Computed values

- InGaZnO4 quenched into the amorphous state at 270 K ps⁻¹, Ga atom (bonded to 4 O; 3.42 Å from the defect) at an O vacancy holding one H (charge +1; as H on metal; the missing O was bonded to 2 In and 1 Ga; nearest metals Ga at 1.5 Å, In at 2.2 Å, In at 2.7 Å, Ga at 3.5 Å and Ga at 3.6 Å): r2SCAN (remark: not checked against measurements; a learned potential made the glass; without the cell's charged background, about 0.2 eV higher per unit of positive charge; with the core hole its sign may differ) Ga 1s XPS binding energy shift (initial-state approximation) referenced to the mean of all Ga sites in the defect-free film 0.49 eV, initial-state Ga 1s core-level shift (CLS) from the same atom's binding energy in the pristine structure -0.17 eV
- a-Ga2O3, Ga atom (bonded to 5 O; 2.16 Å from the defect) at an O vacancy (charge +2; the missing O was bonded to 3 Ga; nearest metals Ga at 2.2 Å, Ga at 2.3 Å, Ga at 2.7 Å, Ga at 3.3 Å and Ga at 3.8 Å): r2SCAN (remark: not checked against measurements; a learned potential made the glass; without the cell's charged background, about 0.2 eV higher per unit of positive charge; with the core hole its sign may differ) Ga 1s XPS binding energy shift (initial-state approximation) referenced to the mean of all Ga sites in the defect-free film 0.45 eV, initial-state Ga 1s core-level shift (CLS) from the same atom's binding energy in the pristine structure 0.63 eV
- amorphous In-Ga-Zn oxide (In:Ga:Zn = 1:4:1), Ga atom (bonded to 4 O; 3.79 Å from the defect) at an O vacancy (charge +2; the missing O was bonded to 3 Ga; nearest metals Ga at 2.0 Å, Ga at 2.1 Å, Ga at 2.2 Å, Ga at 2.9 Å and Ga at 3.5 Å): r2SCAN (remark: not checked against measurements; a learned potential made the glass; includes a lasting rearrangement of the glass; without the cell's charged background, about 0.2 eV higher per unit of positive charge; with the core hole its sign may differ) Ga 1s XPS binding energy shift (initial-state approximation) referenced to the mean of all Ga sites in the defect-free film 0.17 eV, initial-state Ga 1s core-level shift (CLS) from the same atom's binding energy in the pristine structure 0.16 eV
- In-Ga-Zn oxide (amorphous, 2:2:1 metal atomic ratio), Ga atom (bonded to 4 O; 3.74 Å from the defect) at interstitial H (charge -1; as H on metal; nearest metals Zn at 1.6 Å, In at 2.3 Å, In at 2.6 Å, Ga at 3.4 Å and In at 3.6 Å): r2SCAN (remark: not checked against measurements; a learned potential made the glass; usually not the lowest form at this charge; without the cell's charged background, about 0.2 eV higher per unit of positive charge; with the core hole its sign may differ) Ga 1s XPS binding energy shift (initial-state approximation) referenced to the mean of all Ga sites in the defect-free film -0.05 eV, initial-state Ga 1s core-level shift (CLS) from the same atom's binding energy in the pristine structure 0.11 eV
- amorphous In-Ga-Zn oxide (In:Ga:Zn = 2:1:2), Ga atom (bonded to 4 O; 3.50 Å from the defect) at an O vacancy holding one H (charge -1; as H on metal; the missing O was bonded to 2 In, 1 Ga and 1 Zn; nearest metals Zn at 1.9 Å, In at 2.0 Å, In at 2.5 Å, Ga at 2.6 Å and Zn at 3.2 Å): r2SCAN (remark: not checked against measurements; a learned potential made the glass; metals trap two of the electrons, and in HSE06 such forms are almost never as stable as charge +1; without the cell's charged background, about 0.2 eV higher per unit of positive charge; with the core hole its sign may differ) Ga 1s XPS binding energy shift (initial-state approximation) referenced to the mean of all Ga sites in the defect-free film -0.11 eV, initial-state Ga 1s core-level shift (CLS) from the same atom's binding energy in the pristine structure -0.10 eV
- In-Ga-Zn oxide (amorphous, 1:2:1 metal atomic ratio), Ga atom (bonded to 4 O and 1 H; to 4 O without the defect; 1.75 Å from the defect) at an O vacancy holding one H (charge -1; as H on metal; the missing O was bonded to 1 In, 2 Ga and 1 Zn; nearest metals Ga at 1.8 Å, In at 2.0 Å, In at 2.2 Å, Zn at 2.5 Å and In at 3.2 Å): r2SCAN (remark: not checked against measurements; a learned potential made the glass; the structure isn't a minimum in HSE06; metals trap two of the electrons, and in HSE06 such forms are almost never as stable as charge +1; without the cell's charged background, about 0.2 eV higher per unit of positive charge; with the core hole its sign may differ) Ga 1s XPS binding energy shift (initial-state approximation) referenced to the mean of all Ga sites in the defect-free film -0.29 eV, initial-state Ga 1s core-level shift (CLS) from the same atom's binding energy in the pristine structure -0.03 eV
- In-Ga-Zn oxide (amorphous, 1:1:4 metal atomic ratio), Ga atom (bonded to 4 O; 3.43 Å from the defect) at an O vacancy holding two H (charge +2; as one H on metal and a hydroxyl; the missing O was bonded to 2 Ga and 1 Zn; nearest metals Ga at 1.8 Å, Zn at 1.9 Å, Ga at 2.0 Å, Ga at 3.2 Å and Ga at 3.4 Å): r2SCAN (remark: not checked against measurements; a learned potential made the glass; without the cell's charged background, about 0.2 eV higher per unit of positive charge; with the core hole its sign may differ) Ga 1s XPS binding energy shift (initial-state approximation) referenced to the mean of all Ga sites in the defect-free film 0.61 eV, initial-state Ga 1s core-level shift (CLS) from the same atom's binding energy in the pristine structure 0.27 eV
- In-Ga-Zn oxide (amorphous, 2:1:1 metal atomic ratio), Ga atom (bonded to 5 O; 2.79 Å from the defect) at interstitial H (charge +1; as a hydroxyl; nearest metals In at 2.6 Å, Ga at 2.6 Å, In at 2.7 Å, Ga at 2.8 Å and In at 2.8 Å): r2SCAN (remark: not checked against measurements; a learned potential made the glass; without the cell's charged background, about 0.2 eV higher per unit of positive charge; with the core hole its sign may differ) Ga 1s XPS binding energy shift (initial-state approximation) referenced to the mean of all Ga sites in the defect-free film 0.41 eV, initial-state Ga 1s core-level shift (CLS) from the same atom's binding energy in the pristine structure 0.14 eV